* TaNb₇As₃P₅ in C2, neutral V_Nb (site 1 of 4), 32-atom supercell, elemental reference states: GGA-PBEsol energy of formation 4.41 eV